First-principles data

According to DFT (r2SCAN), CaAgSb (#62) (+1.5% biaxial strain in the (001) plane) has an onset of strong absorption (10 per μm) of 1.561 eV, a reflectance at 589 nm of 44.96 %, a refractive index at 589 nm of 4.545, an extinction coefficient at 589 nm of 1.510, a refractive index at 193 nm of 1.293 and an extinction coefficient at 193 nm of 1.703.

According to HSE06+D3, ordered GaTe0.5S0.5 (#164) (-0.8% uniaxial strain along [1-100]) has a mean transverse strain of 0.321 %.